Computed values

MnCoSn2 (P6/mmm) was studied in DFT-PBEsol (remark: doubtful), where its N(E) within ~0.4 eV of EF equals 0.754 states/eV per atom and its spin polarization near the Fermi level equals -8.10 %.